DFT results

We ran GGA-PBE on a (10-10)-oriented hexagonal MgS surface (P6₃mc, No. 186) (film 7.0 angstroms in thickness) and found that its avg. NN distance rNN is 2.398 Å, its film thickness (nucleus to nucleus) is 9.096 Å and its closest atom–atom distance is 2.370 Å.
When the (001) surface of bcc Fe (Im-3m) (15.6 Å film) is calculated with GGA-PBE, the avg. NN distance rNN is 2.453 Å, the film thickness (nucleus to nucleus) is 14.28 Å and the closest atom–atom distance is 2.442 Å.
We ran rev-vdW-DF2 on a two-dimensional crystal of α-GeSe (1L nanosheet) and found that its avg. NN distance rNN is 2.539 Å, its thickness excluding van der Waals radii is 2.604 Å, its lattice parameter a is 3.958 Å and its unit-cell parameter b is 4.230 Å.
We ran GGA-PBE on a (11-20)-oriented trigonal ordered Mg₀.₅Zn₀.₅Te surface (P3m1, No. 156) (film 11.2 angstroms in thickness) and found that its avg. NN distance rNN is 2.690 Å, its film thickness (nucleus to nucleus) is 9.618 Å and its closest atom–atom distance is 2.594 Å.
When a two-dimensional crystal of monoclinic Mo₃S₄SeTe (Cm, No. 8) (2 layers thick) is calculated with r²SCAN+D3(BJ), the avg. NN distance rNN is 2.445 Å, the thickness excluding van der Waals radii is 10.21 Å and the avg. interlayer spacing is 6.518 Å.
When a (110)-oriented tetragonal ordered Hf₀.₂₅Ti₀.₇₅ surface (P4/mmm, No. 123) (film 8.5 angstroms in thickness) is calculated with GGA-PBE, the avg. NN distance rNN is 2.761 Å, the film thickness (nucleus to nucleus) is 6.662 Å and the closest atom–atom distance is 2.704 Å.
We ran GGA-PBEsol on a (010)-oriented monoclinic GeSi₂N₄ surface (P2₁/m, No. 11) (film 7.4 angstroms in thickness) and found that its avg. NN distance rNN is 1.708 Å, its film thickness (nucleus to nucleus) is 6.521 Å and its closest atom–atom distance is 1.609 Å.
When a two-dimensional crystal of 1T-VTe₂ (1L nanosheet) is calculated with PBE+D3(BJ), the avg. NN distance rNN is 2.682 Å, the thickness excluding van der Waals radii is 3.508 Å and the lattice parameter a is 3.515 Å.
We ran GGA-PBE on a (010)-oriented orthorhombic TaW surface (Imma, No. 74) (film 9.1 angstroms in thickness) and found that its avg. NN distance rNN is 2.731 Å, its film thickness (nucleus to nucleus) is 6.803 Å and its closest atom–atom distance is 2.704 Å.
When a (11-20)-oriented rhombohedral ordered Ta₀.₅Nb₀.₅C surface (R-3m, No. 166) (film 9.4 angstroms in thickness) is calculated with GGA-PBEsol, the avg. NN distance rNN is 2.154 Å, the film thickness (nucleus to nucleus) is 7.877 Å and the closest atom–atom distance is 2.071 Å.
We ran GGA-PBEsol on a (100)-oriented monoclinic MgGeO₃ surface (C2/m, No. 12) (film 5.3 angstroms in thickness) and found that its avg. NN distance rNN is 1.868 Å, its film thickness (nucleus to nucleus) is 4.021 Å and its closest atom–atom distance is 1.770 Å.
We ran r²SCAN on a (100)-oriented orthorhombic RuNiSi₂ surface (Pmn2₁, No. 31) (film 9.0 angstroms in thickness) and found that its avg. NN distance rNN is 2.301 Å, its film thickness (nucleus to nucleus) is 7.430 Å and its closest atom–atom distance is 2.235 Å.
We ran GGA-PBE on a (0001)-oriented hcp Pb surface (film 8.8 angstroms in thickness) and found that its avg. NN distance rNN is 3.539 Å, its film thickness (nucleus to nucleus) is 5.839 Å and its closest atom–atom distance is 3.539 Å.
We ran GGA-PBEsol on the (10-10) surface of TiSiC2 (P63mc) (5.6 Å film) and found that its avg. NN distance rNN is 1.887 Å, its film thickness (nucleus to nucleus) is 5.027 Å and its closest atom–atom distance is 1.797 Å.
When a (11-20) film of TlPb (about 10 Å thick ({110} on the underlying cubic axes), with Cd for the outermost Pb) is calculated with LDA, the avg. NN distance rNN is 3.160 Å, the thickness excluding van der Waals radii is 8.170 Å and the dNN between a substituted site and the rest of the film is 3.069 Å.
We ran GGA-PBE on a (010)-oriented orthorhombic Ta₂NbCN₂ surface (Amm2, No. 38) (film 9.2 angstroms in thickness) and found that its avg. NN distance rNN is 2.057 Å, its film thickness (nucleus to nucleus) is 8.306 Å and its closest atom–atom distance is 1.969 Å.